crystal; space group; theory; result
CaAu (010); Cmcm, no. 63; r²SCAN; surface energy 0.62 J m-2
Sn3I4Br2; Fdd2, no. 43; r²SCAN+rVV10; net spin moment 0.00 Bohr magnetons per atom